Computed values

CoGeRuZr (F4̄3m) | PBEsol | net magnetic moment: 0.25 μB/atom
Al₅Co₂Ni₂Ru (R3m) | HSEsol | calculated band gap: 0.00 eV
AuS₃SnY (Cmcm), -0.75% biaxial strain in the (001) plane | r2SCAN | calculated smallest direct gap: 1.126 eV
Cd₅STe₄ (R3̄m) | r2SCAN | density: 6.900 g/cm³ | mean distance to the nearest neighbour: 2.964 Å | lattice constant a: 4.210 Å | lattice constant c: 51.95 Å | mean distance from the Cd site to its 6 nearest neighbours: 2.987 Å
AgPo₂Y (Fd3̄m) | r2SCAN | mean electron effective mass: 0.19 m_e
BiHPbZn (P3m1) | HSE06 (remark: doubtful: it includes the strain energy of another functional's geometry) | formation energy: 0.18 eV/atom
F₄Nb (I4/mmm) | r2SCAN+rVV10 | lattice constant a: 4.069 Å | density: 4.346 g/cm³ | mean distance to the nearest neighbour: 1.939 Å; vs measured: a = 4.081 Å (SnF4 type), density = 4.01 g/cm³ (powder, directly observed density)
Ba₂GeO₄ (I4/mmm) | HSE06 | onset of strong absorption (10 per μm): 4.795 eV | reflectance at 589 nm: 11.23 % | refractive index at 589 nm: 2.008 | extinction coefficient at 589 nm: 0.000 | refractive index at 193 nm: 2.355 | extinction coefficient at 193 nm: 0.447; vs measured: Ba2GeO4 (orthorhombic, Pnma): refractive index = 1.87 (at 589 nm, greatest principal value)
S₂Se₂Te₂Ti₃ (P3m1) | r2SCAN+D3(BJ) | density: 5.047 g/cm³ | mean distance to the nearest neighbour: 2.535 Å | lattice constant a: 3.560 Å | lattice constant c: 18.61 Å | mean distance from the Ti site to its 6 nearest neighbours: 2.579 Å
InAl3As2Bi2 (P3m1) | PET-MAD-S 1.6 (machine-learned potential) (remark: without LO-TO splitting) | highest zone-center phonon frequency: 355 cm-1
Au, +2.4% uniaxial strain along [110], other dimensions held | r2SCAN+D3(BJ) | calculated band gap: 0.00 eV; vs measured: unstrained Au (Fm-3m): band gap = 0 eV (a metal, no gap)
y-O₇Si₂Y₂ | PBEsol | formation energy: -3.33 eV/atom
CuIrNi₅Pd (Immm) | MACE-MPA-0 (machine-learned potential) | shear modulus (Hill average): 93.66 GPa | Young's modulus (Hill average): 244.4 GPa | Poisson's ratio (Hill average): 0.305 | longitudinal speed of sound in a polycrystal: 5.458 km/s | transverse speed of sound in a polycrystal: 2.893 km/s | elastic Debye temperature: 418.6 K
Co2IrNi3Ga2 (P-4m2) | PBEsol | Poisson's ratio (Hill average): 0.326 | longitudinal speed of sound in a polycrystal: 5.471 km/s | transverse speed of sound in a polycrystal: 2.782 km/s | elastic Debye temperature: 410.1 K
HfMnPd (I4mm) | r2SCAN+rVV10 (remark: not the ground state) | volume: 16.7 Å³/atom
Ag₂Br₂I₂Zn (P1) | PBEsol | transverse speed of sound in a polycrystal: 1.126 km/s | elastic Debye temperature: 119.3 K